{"formula": "Sc2ZnGeO6", "sg": "R3", "case": "neutral vacant Sc site (site 2 of 2), supercell size: 40 atoms", "xc": "HSE03", "calculated largest gap near EF [eV]": 2.289, "calculated HOMO-LUMO gap [eV]": 1.663, "net spin magnetization integrated over the cell [Bohr magnetons]": 3, "max. atomic spin moment ms [Bohr magnetons]": 0.714}
{"formula": "ordered Ge1.5Si1.5N4", "sg": "P-6", "case": "neutral vacant Ge site, supercell size: 28 atoms", "xc": "RPBE", "calculated largest gap near EF [eV]": 2.608, "calculated HOMO-LUMO gap [eV]": 0.000}
{"formula": "HfSnO4", "sg": "Cmmm", "case": "subjected to +1.6% equibiaxial strain parallel to (100), a {110} plane of the underlying tetragonal lattice", "xc": "HSE06@PBE", "calculated largest gap near EF [eV]": 3.755, "calculated HOMO-LUMO gap [eV]": 3.755}
{"formula": "Ga2AlAs3", "sg": "Cm", "case": "neutral interstitial O atom, biaxial ε∥ = -1.6% in (10-10) ({211} in cubic indices), 24 atoms/cell", "xc": "HSE06@PBE", "calculated largest gap near EF [eV]": 1.347, "calculated HOMO-LUMO gap [eV]": 1.347}
{"formula": "wurtzite MgTe", "case": "neutral vacant Te site, supercell size: 36 atoms", "experiment": "undoped MgTe (β, wurtzite, P63mc): band gap 3.49 eV (direct)", "xc": "PBEsol+D3", "calculated largest gap near EF [eV]": 1.597, "calculated HOMO-LUMO gap [eV]": 1.597}
{"formula": "Sc2InGaO6", "sg": "R3", "xc": "GGA-PBEsol", "calculated largest gap near EF [eV]": 3.230, "calculated HOMO-LUMO gap [eV]": 3.230}
{"formula": "ordered InTe0.5Se0.5", "sg": "R3m", "case": "at a (0001) biaxial strain of -4.5%, indices referred to the ordered structure's axes", "xc": "r²SCAN+D3(BJ)", "calculated largest gap near EF [eV]": 1.028, "calculated HOMO-LUMO gap [eV]": 1.028}
{"formula": "A-type La2O3", "experiment": "band gap 5.5 eV", "xc": "HSE", "calculated largest gap near EF [eV]": 5.195, "calculated HOMO-LUMO gap [eV]": 5.195}